compound, space group, system, theory, remark, result
Sn3Se4Te2, "P-3m1, No. 164", lattice parameters set to Pt3Se4Te2 values, PBEsol, -, DOS within ~0.2 eV of EF 0.352 states/eV per atom
HfMoSi2C4, "P3m1, No. 156", "(0001) biaxial strain, ε = -2%", rev-vdW-DF2, "doubtful: the average over energy may be far from the value at the Fermi level itself, and can even change the other way", DOS within ~0.2 eV of EF 0.433 states/eV per atom
SrLaAu2Ga2, "P-3m1, No. 164", -, PBEsol+SOC, -, DOS within ~0.2 eV of EF 0.786 states/eV per atom
Ag4CaBi2, "R-3m, No. 166", -, vdW-DF-cx, -, DOS within ~0.2 eV of EF 0.192 states/eV per atom
VPbO2, "R-3m, No. 166", uniaxial strain ε = -1% along [11-20], PBEsol+SOC, -, DOS within ~0.2 eV of EF 0.877 states/eV per atom; largest on-site spin moment 1.664 Bohr magnetons; magnitude of the largest atomic orbital magnetic moment 0.051 Bohr magnetons
Ru2Pt3Ag, P4/mmm, on the lattice of Ru2Ni3Ag, HSE06, -, DOS within ~0.2 eV of EF 0.713 states/eV per atom
Y3Ge2, "R-3m, No. 166", -, r²SCAN+rVV10, -, DOS within ~0.2 eV of EF 0.988 states/eV per atom
ScMnAsO, "P4/nmm, No. 129", "(001) biaxial strain, ε = -0.5%", r²SCAN+rVV10, -, DOS within ~0.2 eV of EF 0.520 states/eV per atom; electron spin polarization in an energy window around EF 28.02 %; largest on-site spin moment 3.323 Bohr magnetons; total energy per atom referenced to zero strain 0.399 meV/atom; average in-plane stress (tensile positive) -0.794 GPa